DFT results

Crystal	Symmetry	System	Method	Remark	Result
TiW	Amm2, no. 38	-	DFT (r2SCAN)	-	percent expansion of the a axis for 1% volume expansion 0.32; relative change in lattice constant b (%) for a volume expansion of 1% 0.34; percentage change in lattice constant c for a volume change of 1% 0.34
CaNb$_{2}$F$_{12}$	C2, no. 5	-	r2SCAN and r2SCAN+rVV10	-	ε$_{s}$ 5.8
Ti$_{3}$Se	Cmcm, no. 63	-	DFT (r2SCAN)	-	formation energy per atom -0.70 eV atom⁻¹
M-niobia	I4/mmm, no. 139	positive charge carriers (holes)	HSE06+SOC	The holes are so heavy that they may hop rather than move in bands, which the calculation assumes	Seebeck coefficient α for a doping density of 1e+18/cm³ at 300 K 740 μV/K; Seebeck coefficient α for a doping density of 1e+19/cm³ at 300 K 542 μV/K; Seebeck coefficient α for a doping density of 1e+20/cm³ at 300 K 345 μV/K; Seebeck coefficient α for a doping density of 1e+21/cm³ at 300 K 160 μV/K
SrAlIO$_{6}$	P$\bar{3}$1c, no. 163	evaluated at temperature T = 300 K	DFT (r2SCAN)	-	frequency at 50% cumulative lattice thermal conductivity for 100 nm grains 89 cm⁻¹; frequency at 90% cumulative lattice thermal conductivity for 100 nm grains 234 cm⁻¹
LuTa3O9	Pnma	-	DFT (r2SCAN)	without LO-TO splitting	ω$_{max}$(Γ) 909 cm⁻¹
CaScPt$_{2}$	P4/mmm, no. 123	-	DFT (r2SCAN)	-	phonon cutoff energy 35 meV
palladium diphosphide	Pa$\bar{3}$, no. 205	-	DFT (r2SCAN)	-	mean Pd on-site force constant 259 N/m; mean P on-site force constant 221 N/m
NaBa$_{3}$SbO$_{6}$	R$\bar{3}$c, no. 167	-	DFT (r2SCAN)	-	r.m.s. amplitude of thermal vibration of Na along the c-axis at T = 298 K 0.085 Å; rms thermal displacement of Na atoms normal to the c axis at 298 K 0.113 Å; r.m.s. amplitude of thermal vibration of Ba along the c-axis at T = 298 K 0.083 Å; rms thermal displacement of Ba atoms normal to the c axis at 298 K 0.082 Å; r.m.s. amplitude of thermal vibration of Sb along the c-axis at T = 298 K 0.062 Å; rms thermal displacement of Sb atoms normal to the c axis at 298 K 0.062 Å
La$_{3}$Sb$_{5}$O$_{12}$	I$\bar{4}$3m, no. 217	-	DFT (r2SCAN)	-	1D u$_{rms}$(La) at 0 K 0.035 Å; 1D u$_{rms}$(Sb) at 0 K 0.036 Å; 1D u$_{rms}$(O) at 0 K 0.061 Å
GaAl$_{3}$O$_{6}$	R$\bar{3}$, no. 148	-	DFT (r2SCAN)	-	wavenumber shift per unit pressure of the highest-lying mode 3.9 cm-1/GPa; Grüneisen parameter γ$_{i}$ of the highest-wavenumber mode 1.18; minimum mode Grüneisen parameter γ$_{min}$ (ω ≥ 50 cm-1) 0.85; bulk modulus 251 GPa
Ge$_{7}$Si$_{9}$	Pm, no. 6	-	DFT (r2SCAN)	-	frequency of the most intense IR-active phonon 150 cm⁻¹; integrated intensity of the strongest infrared absorption band 1.22 km/mol; total infrared intensity 12.1 km/mol; highest polar LO phonon frequency 492 cm⁻¹